DFT results

Pb₂Sb₂O₄BrCl [Amm2], uniaxial strain ε = -1.6% along [001] / DFT-PBEsol / lowest optical phonon frequency at Γ (imaginary shown as negative): 59.94 cm-1 / average high-frequency dielectric constant: 6.286 / mean long-wavelength refractive index: 2.507